Computed values

- Ta2Si in I4/mcm, +1.5% biaxial strain in the (001) plane: PET-OMAD-S (machine-learned potential) ΔE vs. the undeformed cell 6.441 meV per atom, average in-plane normal stress (+ tensile, − compressive) 4.333 GPa
- CoCl2, sheet, +4% uniaxial strain along a shortest lattice vector: LDA (VWN)+U net spin moment 1.0 μB per atom